{"compound": "single-atom Mn on H-saturated diamond(111) (one H per top-layer C)", "method": "transition-state theory on HSE06//r2SCAN+rVV10", "remark": "the same calculation in r2SCAN+rVV10 missed its lab check on barriers; the prefactor is assumed, and may be tenfold off; only a scale, as the barrier is under 3 kT", "single-path hopping rate in the most favorable direction at 25 °C [s⁻¹]": 3.7e+12, "single-path hopping rate in the most favorable direction at 100 °C [s⁻¹]": 5.2e+12, "single-path hopping rate in the most favorable direction at 250 °C [s⁻¹]": 8.2e+12, "single-path hopping rate in the most favorable direction at 400 °C [s⁻¹]": 1.1e+13}
{"compound": "single W atom adsorbed on Rh(111) at a biaxial strain of −1.5%", "method": "transition-state theory on PBEsol", "remark": "not checked against measurements", "single-path hopping rate in the most favorable direction at 25 °C [s⁻¹]": 97000, "single-path hopping rate in the most favorable direction at 100 °C [s⁻¹]": 3.1e+06, "single-path hopping rate in the most favorable direction at 250 °C [s⁻¹]": 1.6e+08, "single-path hopping rate in the most favorable direction at 400 °C [s⁻¹]": 1.4e+09}
{"compound": "a single Sn adatom on Cu(100)", "method": "transition-state theory on PBEsol with r2SCAN+rVV10's prefactor", "remark": "the same calculation in r2SCAN+rVV10 missed its lab check on barriers", "single-path hopping rate in the most favorable direction at 25 °C [s⁻¹]": 10000, "single-path hopping rate in the most favorable direction at 100 °C [s⁻¹]": 490000, "single-path hopping rate in the most favorable direction at 250 °C [s⁻¹]": 4.1e+07, "single-path hopping rate in the most favorable direction at 400 °C [s⁻¹]": 4.7e+08}
{"compound": "Ta_1 on Pd(100)", "method": "transition-state theory on RPBE with PBEsol's prefactor", "remark": "the same calculation in r2SCAN+rVV10 missed its lab check on barriers; the adatom is metastable, as it's lower once it enters or rearranges the surface; the program warned about an electronic state; the slab's magnetism may be an artefact", "single-path hopping rate in the most favorable direction at 25 °C [s⁻¹]": 8.3e-20, "single-path hopping rate in the most favorable direction at 100 °C [s⁻¹]": 1.8e-13, "single-path hopping rate in the most favorable direction at 250 °C [s⁻¹]": 3.2e-06, "single-path hopping rate in the most favorable direction at 400 °C [s⁻¹]": 0.032}
{"compound": "Au_1 on Mo(100)", "method": "transition-state theory on PBEsol", "remark": "the same calculation in r2SCAN+rVV10 missed its lab check on barriers; a lower route may have been missed", "single-path hopping rate in the most favorable direction at 25 °C [s⁻¹]": 1600, "single-path hopping rate in the most favorable direction at 100 °C [s⁻¹]": 98000, "single-path hopping rate in the most favorable direction at 250 °C [s⁻¹]": 1.1e+07, "single-path hopping rate in the most favorable direction at 400 °C [s⁻¹]": 1.5e+08}
{"compound": "a single Ge adatom on bare tetragonal W2N(001), of the β-Mo2N type", "method": "transition-state theory on rev-vdW-DF2", "remark": "the same calculation in r2SCAN+rVV10 missed its lab check on barriers; the surface is metastable, as it has a lower form", "single-path hopping rate in the most favorable direction at 25 °C [s⁻¹]": 1.1e-11, "single-path hopping rate in the most favorable direction at 100 °C [s⁻¹]": 5.9e-07, "single-path hopping rate in the most favorable direction at 250 °C [s⁻¹]": 0.15, "single-path hopping rate in the most favorable direction at 400 °C [s⁻¹]": 150}
{"compound": "single Ti atom adsorbed on Pt(111) at a biaxial strain of −1.5%", "method": "transition-state theory on PBEsol with r2SCAN+rVV10's prefactor", "remark": "not checked against measurements", "single-path hopping rate in the most favorable direction at 25 °C [s⁻¹]": 3.2e+08, "single-path hopping rate in the most favorable direction at 100 °C [s⁻¹]": 2.1e+09, "single-path hopping rate in the most favorable direction at 250 °C [s⁻¹]": 1.9e+10, "single-path hopping rate in the most favorable direction at 400 °C [s⁻¹]": 6.2e+10}
{"compound": "single Bi_ad on Si(111) with all top-layer Si atoms singly F-terminated", "method": "transition-state theory on HSE06//r2SCAN+rVV10", "remark": "the same calculation in r2SCAN+rVV10 missed its lab check on barriers; the adatom is metastable, as it's lower once it enters or rearranges the surface; an idealized termination; the prefactor is assumed, and may be tenfold off; only a scale, as the barrier is under 3 kT", "single-path hopping rate in the most favorable direction at 25 °C [s⁻¹]": 6e+12, "single-path hopping rate in the most favorable direction at 100 °C [s⁻¹]": 7.5e+12, "single-path hopping rate in the most favorable direction at 250 °C [s⁻¹]": 1.1e+13, "single-path hopping rate in the most favorable direction at 400 °C [s⁻¹]": 1.4e+13}
{"compound": "a single Sn adatom on bare AlN(10-10)", "method": "transition-state theory on HSE06//r2SCAN+rVV10 with r2SCAN+rVV10's prefactor", "remark": "the same calculation in r2SCAN+rVV10 missed its lab check on barriers; assumes that the spin changes freely along the path", "single-path hopping rate in the most favorable direction at 25 °C [s⁻¹]": 7.1e+07, "single-path hopping rate in the most favorable direction at 100 °C [s⁻¹]": 6.1e+08, "single-path hopping rate in the most favorable direction at 250 °C [s⁻¹]": 7.2e+09, "single-path hopping rate in the most favorable direction at 400 °C [s⁻¹]": 2.8e+10}
{"compound": "isolated Co atom adsorbed on Ir(111) covered by two pseudomorphic Rh overlayers", "method": "transition-state theory on RPBE with PBEsol's prefactor", "remark": "not checked against measurements; the added element's arrangement is assumed", "single-path hopping rate in the most favorable direction at 25 °C [s⁻¹]": 5.9e+08, "single-path hopping rate in the most favorable direction at 100 °C [s⁻¹]": 3.4e+09, "single-path hopping rate in the most favorable direction at 250 °C [s⁻¹]": 2.4e+10, "single-path hopping rate in the most favorable direction at 400 °C [s⁻¹]": 7.3e+10}
{"compound": "Pd_1 on Ru(10-10)", "method": "transition-state theory on RPBE with PBEsol's prefactor", "remark": "the same calculation in r2SCAN+rVV10 missed its lab check on barriers; the program warned about an electronic state; the slab's magnetism may be an artefact", "single-path hopping rate in the most favorable direction at 25 °C [s⁻¹]": 5.1e+07, "single-path hopping rate in the most favorable direction at 100 °C [s⁻¹]": 5.2e+08, "single-path hopping rate in the most favorable direction at 250 °C [s⁻¹]": 7.4e+09, "single-path hopping rate in the most favorable direction at 400 °C [s⁻¹]": 3.2e+10}
{"compound": "a single Ag adatom on Al(111) under 1.5% of biaxial tension", "method": "transition-state theory on r2SCAN+rVV10", "remark": "not checked against measurements; only a scale, as the barrier is under 3 kT", "single-path hopping rate in the most favorable direction at 100 °C [s⁻¹]": 1.2e+11, "single-path hopping rate in the most favorable direction at 250 °C [s⁻¹]": 2.5e+11, "single-path hopping rate in the most favorable direction at 400 °C [s⁻¹]": 3.7e+11}
{"compound": "a single N adatom on bare θ-TaN(0001), ending in Ta", "method": "transition-state theory on rev-vdW-DF2", "remark": "the same calculation in r2SCAN+rVV10 missed its lab check on barriers; the prefactor is assumed, and may be tenfold off", "single-path hopping rate in the most favorable direction at 25 °C [s⁻¹]": 210, "single-path hopping rate in the most favorable direction at 100 °C [s⁻¹]": 33000, "single-path hopping rate in the most favorable direction at 250 °C [s⁻¹]": 1.2e+07}
{"compound": "single Mn adatom on monolayer h-BN under 1.5% of biaxial tension", "method": "transition-state theory on PBEsol", "remark": "the same calculation in r2SCAN+rVV10 missed its lab check on barriers; a barrier under about 0.01 eV isn't resolved; a closer site of lower spin may have been missed; the prefactor is assumed, and may be tenfold off; only a scale, as the barrier is under 3 kT", "single-path hopping rate in the most favorable direction at 25 °C [s⁻¹]": 5.1e+12, "single-path hopping rate in the most favorable direction at 100 °C [s⁻¹]": 6.7e+12, "single-path hopping rate in the most favorable direction at 250 °C [s⁻¹]": 9.8e+12, "single-path hopping rate in the most favorable direction at 400 °C [s⁻¹]": 1.3e+13}
{"compound": "O_1 on Zn(0001)", "method": "transition-state theory on PBEsol with r2SCAN+rVV10's prefactor", "remark": "the same calculation in r2SCAN+rVV10 missed its lab check on barriers", "single-path hopping rate in the most favorable direction at 25 °C [s⁻¹]": 160, "single-path hopping rate in the most favorable direction at 100 °C [s⁻¹]": 24000, "single-path hopping rate in the most favorable direction at 250 °C [s⁻¹]": 7.3e+06, "single-path hopping rate in the most favorable direction at 400 °C [s⁻¹]": 1.7e+08}
{"compound": "isolated N atom adsorbed on the clean α-Al₂O₃(0001) surface", "method": "transition-state theory on HSE06//r2SCAN+rVV10", "remark": "the same calculation in r2SCAN+rVV10 missed its lab check on barriers; assumes that the spin changes freely along the path; the prefactor is assumed, and may be tenfold off", "single-path hopping rate in the most favorable direction at 25 °C [s⁻¹]": 0.030, "single-path hopping rate in the most favorable direction at 100 °C [s⁻¹]": 28, "single-path hopping rate in the most favorable direction at 250 °C [s⁻¹]": 75000, "single-path hopping rate in the most favorable direction at 400 °C [s⁻¹]": 6.4e+06}
{"compound": "a single Zr adatom on bare TiC(100)", "method": "transition-state theory on r2SCAN+rVV10", "remark": "this method missed its lab check on barriers", "single-path hopping rate in the most favorable direction at 25 °C [s⁻¹]": 14000, "single-path hopping rate in the most favorable direction at 100 °C [s⁻¹]": 810000, "single-path hopping rate in the most favorable direction at 250 °C [s⁻¹]": 8.3e+07, "single-path hopping rate in the most favorable direction at 400 °C [s⁻¹]": 1.1e+09}